Simulation summary

the gas-phase dissociation AlMe(NEtMe)⁻ → Al(NEtMe) + CH3⁻ was studied in ωB97M-V//ωB97X-D3(BJ) (remark: not checked against measurements), where its dissociation energy at 0 K equals 2.57 eV.

Within ωB97M-V//ωB97X-D3(BJ), the gas-phase dissociation GeH2(NCMe)⁻ (in loosely held pieces) → GeH(NCMe)⁻ (as loosely held pieces) + H (NCMe: acetonitrile) (remark: not checked against measurements) is found to have a dissociation energy at 0 K of 2.88 eV.

Within ωB97M-V//ωB97X-D3(BJ), the gas-phase dissociation SnH(CF3)⁺ → SnH + CF3⁺ (remark: not checked against measurements) is found to have a dissociation energy at 0 K of 2.33 eV.

the gas-phase reaction SO₂Br₂⁻ → SO₂Br + Br⁻ was studied in ωB97M-V//ωB97X-D3(BJ) (remark: not checked against measurements), where its dissociation energy at 0 K equals 1.67 eV.

Within ωB97M-V//ωB97X-D3(BJ), the gas-phase dissociation AlH3(NEtMe2)⁺ → AlH2(NEtMe2)⁺ + H (remark: not checked against measurements) is found to have a dissociation energy at 0 K of 0.27 eV.

Within ωB97M-V//ωB97X-D3(BJ), the gas-phase dissociation PHMe⁻ → PH + CH3⁻ (remark: not checked against measurements) is found to have a dissociation energy at 0 K of 3.73 eV.

the reaction GeCl(NH₂)⁺(g) → GeCl⁺(g) + NH₂(g) was studied in ωB97M-V//ωB97X-D3(BJ) (remark: not checked against measurements), where its dissociation energy at 0 K equals 1.55 eV.

Within ωB97M-V//ωB97X-D3(BJ), the gas-phase dissociation In(CF3)2⁻ → In(CF3) + CF3⁻ (remark: not checked against measurements) is found to have a dissociation energy at 0 K of 2.04 eV.

Within ωB97M-V//ωB97X-D3(BJ), Co(SiH₃)(CO)₂⁻(g) → Co(CO)₂⁻(g) + SiH₃(g) (remark: not checked against measurements; a ground state's spin is unsure; spin-contaminated) is found to have a dissociation energy at 0 K of 3.04 eV.

Within ωB97M-V//ωB97X-D3(BJ), the gas-phase dissociation GaHMe⁺ → GaH + CH3⁺ (remark: not checked against measurements) is found to have a dissociation energy at 0 K of 4.78 eV.

Within ωB97M-V//ωB97X-D3(BJ), the gas-phase dissociation ZnEt2(SMe2)⁺ → ZnEt2 + Me2S⁺ (remark: not checked against measurements) is found to have a dissociation energy at 0 K of 1.63 eV.

Within ωB97M-V//ωB97X-D3(BJ), the gas-phase dissociation HfMeCl2⁺ → HfMeCl⁺ + Cl (remark: not checked against measurements) is found to have a dissociation energy at 0 K of 4.96 eV.

the gas-phase dissociation BCl(PH3)⁺ → BCl⁺ + PH3 was studied in ωB97M-V//ωB97X-D3(BJ) (remark: not checked against measurements), where its dissociation energy at 0 K equals 2.84 eV.

Within ωB97M-V//ωB97X-D3(BJ), the gas-phase dissociation ZnCl2(PMe3)⁺ (in loosely held pieces) → ZnCl2⁺ + PMe3 (remark: not checked against measurements) is found to have a dissociation energy at 0 K of 4.23 eV.

Within ωB97M-V//ωB97X-D3(BJ), the gas-phase dissociation VCl2⁻ → VCl + Cl⁻ (remark: not checked against measurements) is found to have a dissociation energy at 0 K of 2.71 eV.

Within ωB97M-V//ωB97X-D3(BJ), loss of a neutral H atom from gaseous OsH⁻ to give Os⁻ (remark: not checked against measurements; a ground state's spin is unsure) is found to have a dissociation energy at 0 K of 2.60 eV.

Within ωB97M-V//ωB97X-D3(BJ), gas-phase cleavage of InBr₃(C₂H₄)⁺ into InBr₃ and C₂H₄ with charge retention on C₂H₄ (remark: not checked against measurements) is found to have a dissociation energy at 0 K of 1.20 eV.

Within ωB97M-V//ωB97X-D3(BJ), the gas-phase dissociation InMe(nPr)⁻ → InMe + nPr⁻ (remark: not checked against measurements) is found to have a dissociation energy at 0 K of 2.24 eV.

Within ωB97M-V//ωB97X-D3(BJ), loss of a neutral Cl atom from gaseous GaCl⁻ to give Ga⁻ (remark: not checked against measurements; an atom's spin-orbit lowering may be too small) is found to have a dissociation energy at 0 K of 4.73 eV.

the gas-phase dissociation SnH2(iPr)⁻ → SnH(iPr)⁻ + H was studied in ωB97M-V//ωB97X-D3(BJ) (remark: not checked against measurements), where its dissociation energy at 0 K equals 2.80 eV.

Within ωB97M-V//ωB97X-D3(BJ), the gas-phase dissociation SnMe(NH2)⁻ → Sn(NH2)⁻ + CH3 (remark: not checked against measurements) is found to have a dissociation energy at 0 K of 2.27 eV.

the gas-phase dissociation SiCl3(OPh)⁺ → SiCl2(OPh)⁺ + Cl was studied in ωB97M-V//ωB97X-D3(BJ) (remark: not checked against measurements), where its dissociation energy at 0 K equals 3.52 eV.

the gas-phase dissociation LaCl3(OMe2)⁺ → LaCl2(OMe2) + Cl⁺ was studied in ωB97M-V//ωB97X-D3(BJ) (remark: not checked against measurements), where its dissociation energy at 0 K equals 9.04 eV.

the gas-phase reaction SiCl(OH)₂⁻ → Si(OH)₂ + Cl⁻ was studied in ωB97M-V//ωB97X-D3(BJ) (remark: not checked against measurements), where its dissociation energy at 0 K equals 1.15 eV.